Computed values

Calculations on Rb5AgSe3 (space group P-62m) with GGA-PBE yield an electron band mass of 0.26 m0.
Calculations on PbHf2SiO8 (space group P2) (on the lattice of SnHf2SiO8) with GGA-PBE yield an electron band mass of 0.71 m0.
Calculations on Cs2AgBiBr6 (space group Fm-3m) with GGA-PBE yield an electron band mass of 0.28 m0.
Calculations on PtK2C2 (space group P-3m1) with r²SCAN yield an electron band mass of 0.26 m0.
Experiment gives unstrained SnO2 (P42/mnm) an electron mass of 0.3 m_e (density-of-states). Calculations on tin(IV) oxide (space group C2) (+1% biaxial strain in the (001) plane) with GGA-PBEsol yield an electron band mass of 0.56 m0.
Calculations on Ti3Ca2BaO9 (space group Cmmm) with TPSS yield an electron band mass of 0.57 m0.
Calculations on GaNaK2As2 (space group Ibam) (-3% biaxial strain in the (001) plane, other dimensions held) with GGA-PBEsol yield an electron band mass of 0.13 m0.
With PBE+D3(BJ), we obtain for cubic perovskite caesium magnesium fluoride (-1.5% uniaxial strain along [111]) an electron band mass of 0.44 m0.
With GLLB-SC, we obtain for W3MoS6Te2 (space group Pm) an electron band mass of 0.68 m0.
In the lab, unstrained SiC (alpha, wurtzite, P63mc) shows an electron mass of 0.6 m_e (300 K). Calculations on 10H-SiC (space group P3m1) (-1% uniaxial strain along [1-100]) with GFN1-xTB (tight binding) yield an electron band mass of 0.60 m0.
Calculations on In5P3As2 (space group R3m) with r2SCAN+D4 yield an electron band mass of 0.05 m0.
With r²SCAN, we obtain for Zn4Te3S (space group Cm) an electron band mass of 0.17 m0.
Calculations on titanium(IV) bromide (space group C2/c) (+2.4% biaxial strain in the (001) plane, other dimensions held) with r2SCAN+D3(BJ) yield an electron band mass of 4.62 m0.
With revTPSS, we obtain for an ultrathin sheet of arsenic (+3% uniaxial strain in its plane, at right angles to a shortest lattice vector) (remark: doubtful) an electron band mass of 0.37 m0.
With GGA-PBEsol, we obtain for Al4GaAs5 (space group Imm2) (remark: doubtful) an electron band mass of 0.32 m0.
Calculations on InScYN3 (space group Cm) (+1.5% shear strain between [001] and [010]) with r²SCAN yield an electron band mass of 0.39 m0.
With DFT-LDA, we obtain for Pb5S2Se3 (space group R-3m) (remark: doubtful: the gap is so narrow that the bands may be inverted) an electron band mass of 0.10 m0.
With vdW-DF-cx, we obtain for ZrHf2GeSi2N8 (space group C2) (+1% uniaxial strain along [010]) (remark: doubtful: the differences between the cells may be largely numerical noise or rounding) an electron band mass of 0.64 m0.
Calculations on Al2Ga4P3As3 (space group Cm) with PBE+D3(BJ) yield an electron band mass of 0.10 m0.
With GGA-PBEsol, we obtain for LiGaF4 (space group P-43m) an electron band mass of 0.72 m0.
Calculations on La2CrO6 (space group I-42m) with GGA-PBEsol (remark: doubtful) yield an electron band mass of 1.40 m0.
With RPBE, we obtain for AlGaInN3 (space group Cm) an electron band mass of 0.18 m0.
Calculations on hafnium zirconate (space group Pc) (+0.8% uniaxial strain along [010]) with GGA-PBEsol (remark: doubtful) yield an electron band mass of 1.88 m0.
With GGA-PBE, we obtain for TaScBa2O6 (space group P4/mmm) (remark: doubtful) an electron band mass of 0.45 m0.